DFT results

DFT (r2SCAN) predicts that Si incorporated on the P sublattice in zinc-blende AlP (space group F-43m) (charge state -1) has a radial distance R of the 4 nearest Al atoms from Si of 2.38 angstrom and a Si–Al stretching force constant for the 4 nearest Al neighbors of 8.1 eV/Å².